DFT results

Formula, Space group, experiment, Theory, Isotropic Poisson ratio (VRH), Isotropic aggregate V_P [km s⁻¹], Shear sound speed (polycrystalline) [km s⁻¹], Θ_D (elastic) [K]
rocksalt baria, Fm-3m, "Poisson's ratio = 0.282 (rock salt, 280 K, adiabatic, Hill average of single-crystal constants, ultrasonic pulse), longitudinal speed of sound = 4.523 km/s (rock salt, 298 K, adiabatic, Hill average of single-crystal constants, ultrasonic pulse), transverse speed of sound = 2.43 km/s (rock salt, 298 K, adiabatic, Hill average of single-crystal constants, ultrasonic pulse), Debye temperature = 320 K", DFT (LDA), 0.296, 4.737, 2.549, 310.4
OsMn4Ta, F-43m, -, DFT-PBEsol, 0.297, 6.169, 3.316, 481.3